Computed values

At the r2SCAN (our DFT code, unrelaxed) level, the boron impurity occupying silicon site 4 in plane 4, surrounded by 4 Si, at an amorphous Ti0.50Si0.50 contact on silicon (sample 1) shows a segregation energy E_seg from the bulk of -0.561 eV and an electron Schottky barrier shift ΔφBn of 0.616 eV.
At the r2SCAN (VASP, relaxed) level, the Sb_Si defect coordinated to 4 Ti and 3 Si at site 3 in plane 1 of Si/a-Ti0.62Si0.38 junction sample 2 shows a segregation energy E_seg from the bulk of -0.548 eV, an electron Schottky barrier shift ΔφBn of -0.191 eV and an extra volume due to the impurity atom of 8.04 Å³.
At the r2SCAN (our DFT code, unrelaxed) level, the S_Si defect coordinated to 1 Ti and 4 Si at site 1 in plane 2 of Si/a-Ti0.50Si0.50 junction sample 11 shows a segregation energy E_seg from the bulk of -0.828 eV and an electron Schottky barrier shift ΔφBn of -0.113 eV.
At the HSE06 + SOC level, Sb_Si at the a-Ti0.50(Si,Ge)0.50/Si0.5Ge0.5 interface (layer 1, site 5, neighbors: 4 Ti + 2 Si, wide sample 4) shows a segregation energy E_seg from the bulk of -0.751 eV and an electron Schottky barrier shift ΔφBn of -0.00699 eV.
At the PET-MAD (a learned potential, unrelaxed) level, the indium impurity occupying silicon site 2 in plane 3, surrounded by 4 Si, at an amorphous Ti0.50Si0.50 contact on silicon (sample 9) shows a segregation energy E_seg from the bulk of -0.517 eV.
According to HSE06 + SOC, wide model 6 of the a-Ti0.50Si0.50/Si interface with As_Si in plane 4 (site 6, 4 Si in the first shell) has a segregation energy E_seg from the bulk of -0.555 eV and an electron Schottky barrier shift ΔφBn of -0.416 eV.
According to r2SCAN (our DFT code, unrelaxed), the Si0.5Ge0.5/amorphous Ti0.33(Si,Ge)0.67 interface (sample 4) with As in place of Si at site 1 of layer 5 (neighboring atoms: 1 Ge and 3 Si) has a segregation energy E_seg from the bulk of -0.0882 eV and an electron Schottky barrier shift ΔφBn of -0.737 eV.
At the PET-MAD (a learned potential, unrelaxed) level, wide model 5 of the a-Ti0.50Si0.50/Si interface with P_Si in plane 4 (site 7, 4 Si in the first shell) shows a segregation energy E_seg from the bulk of -0.022 eV.